Calculated properties

WC predicts that a (010)-oriented film of Ba$_{3}$In$_{2}$Bi$_{4}$ (thickness t ≈ 7 Å (ordered-cell indices)) has a CBM depth below vacuum of 3.16 eV.

r²SCAN+rVV10 predicts that a 2D sheet of HfZrSSe$_{3}$ [Cm] (2-layer-thick film) (remark: doubtful) has a CBM depth below vacuum of 5.26 eV.

HSE gives a (10$\bar{1}$0) slab of MgCd$_{2}$S$_{3}$ [P$\bar{3}$m1] (6.5 Å thin film) a CBM depth below vacuum of 3.68 eV.

r²SCAN+D3(BJ)-ATM predicts that a (001) slab of YCuS$_{2}$ [P2$_{1}$2$_{1}$2$_{1}$] (12.4 Å thin film) has a CBM depth below vacuum of 4.25 eV.